Simulation summary

formula	space group	system	theory	remark	result
Ta2IrAl	Pmmm	on the lattice of Ta2CuAl	DFT (PBEsol)	doubtful	average band velocity magnitude at E$_{F}$ 4.156 10⁵ m/s
hexagonal yttrium carbide (YC$_{2}$)	P6/mmm	-	PW91	doubtful	average band velocity magnitude at E$_{F}$ 6.479 10⁵ m/s
orthorhombic MnCoPdNi intermetallic	Pmmm	-	r2SCAN meta-GGA	doubtful	average band velocity magnitude at E$_{F}$ 4.618 10⁵ m/s
CsCl-type IrAl	-	-	DFT (PBE)	-	average band velocity magnitude at E$_{F}$ 4.395 10⁵ m/s; shear modulus (VRH average) 88.96 GPa; Young's modulus E in the Hill approximation 236.5 GPa; elastic modulus C$_{11}$ 300.0 GPa; elastic modulus C$_{12}$ 195.6 GPa; elastic modulus C$_{44}$ 127.1 GPa
rhombohedral cadmium cobalt oxide (CdCoO$_{2}$)	R-3m	+3.6% (0001) biaxial strain, out-of-plane dimension fixed	DFT (PBEsol)	-	average band velocity magnitude at E$_{F}$ 0.784 10⁵ m/s; spin polarisation in the vicinity of the Fermi level -98.33 %; highest spin magnetic moment among all atomic sites 2.537 μ_B
tetragonal TaNbRu$_{2}$ intermetallic	P4/mmm	-	DFT-LDA	doubtful	average band velocity magnitude at E$_{F}$ 3.794 10⁵ m/s
InAlNSb	P3m1	-	DFT (PBEsol)	doubtful	average band velocity magnitude at E$_{F}$ 4.647 10⁵ m/s
cubic hafnium silicide (HfSi)	Pm-3m	-	DFT (PBE)	doubtful	average band velocity magnitude at E$_{F}$ 3.174 10⁵ m/s
CdGeP2	R3m	-1.5% biaxial strain in the (0001) plane	DFT (PBEsol)	doubtful	average band velocity magnitude at E$_{F}$ 3.784 10⁵ m/s
tetragonal copper tin oxide (CuSnO$_{2}$)	P4mm	-	PBE+rVV10L	-	average band velocity magnitude at E$_{F}$ 3.450 10⁵ m/s
orthorhombic Hf$_{2}$NiCu intermetallic	Amm2	+1.6% isotropic strain within the (010) plane	DFT (PBEsol)	-	average band velocity magnitude at E$_{F}$ 2.143 10⁵ m/s; strain energy 5.041 meV atom⁻¹
NbTaP2	P-6m2	-	PW91	-	average band velocity magnitude at E$_{F}$ 3.640 10⁵ m/s
CuBiS2	P3m1	-	DFT (PBE)	doubtful	average band velocity magnitude at E$_{F}$ 3.850 10⁵ m/s
rhombohedral IrAl$_{3}$ intermetallic	R-3m	-	r2SCAN meta-GGA	doubtful	average band velocity magnitude at E$_{F}$ 6.729 10⁵ m/s
Hf2SiGe	Pmmm	-	PW91	doubtful	average band velocity magnitude at E$_{F}$ 4.465 10⁵ m/s
rhombohedral NiFe intermetallic	R-3m	-	DFT (PBEsol)	doubtful	average band velocity magnitude at E$_{F}$ 3.415 10⁵ m/s